Calculated properties

Crystal, Space group, System, Functional, Remark, Result, observed
NaCd₂Ga, F-43m, -, r2SCAN+D4, -, computed band gap 0.0 eV, -
MgZrRuGa, F-43m, "(110) surface plane, 4.5 Å film", PET-OMAD-S (machine-learned potential), -, surface energy 1.3 J/m2, -
NiFe, Pmma, "(001) surface, 8.6 Å film", DFT (PBEsol), -, computed band gap 0.0 eV, -
Al₂TaNbO₈, Pnc2, -, DFT (r2SCAN), -, lattice constant a 4.759 Å; lattice constant b 4.476 Å; lattice constant c 11.29 Å, -
SiGe, Imm2, "(010) surface plane, 12.9 Å film, hydrogen-capped", hybrid DFT (HSE06), -, electron affinity 3.6 eV, -
AlN, F-43m, "(110) surface, 6.2 Å film", DFT (PBEsol), -, mean distance to the nearest neighbour 1.825 Å; distance between the film's outermost nuclei 4.627 Å; shortest distance between two atoms 1.789 Å, -
NaAlSi, P4/nmm, "(100) surface plane, 12.3 Å film", DFT (PBEsol), -, work function 3.4 eV, -
In₃GaN₄, R3m, -, hybrid DFT (HSE06), -, computed band gap 0.8 eV, -
KLaTi₂O₆, I-42m, "(100) surface plane, 5.5 Å film", DFT-LDA, -, ionization energy 5.4 eV, -
Janus SnSSe, P3m1, -, PBE+D3(BJ), -, energy of formation -0.4 eV/atom, -
Bi₂CoAlO₆, Pmm2, -, rev-vdW-DF2, not the ground state, largest spin moment on one atom 2.819 μB, -
Na₅Cl₃Br₂, C2/m, "(100) surface plane, 13.6 Å film", BLYP, -, ionization energy 5.9 eV, -
VNbO₄, P-42₁m, -, DFT (PBE), -, lowest optical phonon at the zone centre (negative if imaginary) 79.16 cm⁻¹, -
Li₂Ga₂AlSn, Cm, -, PET-OMat-S (machine-learned potential), -, elastic Debye temperature 254.3 K, -
Ru₅Rh, C2/m, "(100) surface plane, 13.1 Å film", DFT (PBEsol), -, mean distance to the nearest neighbour 2.600 Å; distance between the film's outermost nuclei 10.79 Å; shortest distance between two atoms 2.567 Å, -
InAlPSb, P-4m2, "neutral point defect In_Sb, 32-atom cell, from the pure elements", DFT-LDA, doubtful: it includes the strain energy of another functional's geometry, defect formation energy 1.5 eV, -
CuGaAsCl, Cc, "(010) surface, 3.9 Å film", DFT (PBE), -, ionization energy 5.7 eV, -
CsMgCl₃, -, "(11-20)-oriented film, about 7 Å thick (on the ordered crystal's own axes)", DFT (r2SCAN), -, electron affinity 1.5 eV, -
Hf₂CN, P4/mmm, -, DFT (r2SCAN), -, density of states within about 0.4 eV of the Fermi level 0.194 states/eV per atom, -
TiMoC, P3m1, "(11-20) surface, 6.0 Å film", DFT (PBE), -, surface energy 3.0 J/m2, -
InAlN₂, Pmn2₁, -, HSE06@PBE, -, computed band gap 2.2 eV, "Al0.5In0.5N (alloy, wurtzite, P63mc): optical gap 2.56 eV (film, sputtered on sapphire, degenerate n-type 10^20-10^21 cm-3, Burstein-Moss shifted)"
AuCuSnBi, Pmm2, "point defect Pb_Sn (next to 4 Au and 2 Cu), 25% Pb", DFT-LDA, -, density of states within about 0.4 eV of the Fermi level 0.407 states/eV per atom, -
HfSSe, C2/m, "ultrathin sheet, 2 layers", HSE06@PBE, -, ionization energy 6.1 eV, -
PbSb2O6-type SrSb₂O₆, P-31m, "(11-20) surface plane, 8.0 Å film", DFT (r2SCAN), -, electron affinity 5.1 eV, -